Calculated properties

Calculations on ScGe3 (Cmmm) with r²SCAN yield a volumetric mass density of 5.90 g cm⁻³, a crystal binding energy relative to isolated atoms of 4.30 eV atom⁻¹ and a total density of states (TDOS) at EF of 0.33 per eV per atom.